First-principles data

HSE06 run on F occupying the oxygen site in underdense a-InGaZnO4 (ρ = 5.53 g cm⁻³), mean over 3 sites with 1 In + 1 Zn around the defect's anion, Fermi level at the conduction band minimum, against ½F2 and ½O2 (remark: a learned potential made the glass; not checked against measurements) finished: energy required to form the defect in charge state +1 = -1.05 eV